## PtAu, (110) thin film, around 8 Å in thickness
DFT (PBEsol) results
N(E) within ~0.2 eV of EF: 0.920 states/eV per atom

## ordered Zr₀.₅Ti₀.₅Si₂(0 1 0) surface (space group No. 38), 7.2-Å-thick slab
DFT (r2SCAN) results
N(E) within ~0.2 eV of EF: 0.596 states/eV per atom

## CuGa2SiN4 (space group P-6m2), (11-20) surface, 6.4 Å film
DFT (PBEsol) results
N(E) within ~0.2 eV of EF: 0.321 states/eV per atom

## TlIn (space group R-3m), (11-20) surface, 8.7 Å film
DFT (r2SCAN) results
N(E) within ~0.2 eV of EF: 0.536 states/eV per atom